Calculated properties

PBE run on rhombohedral Al5As3PSb [R3m] finished: speed of sound (shear waves, polycrystal) = 3.292 km/s, Debye characteristic temperature from elastic data = 376.3 K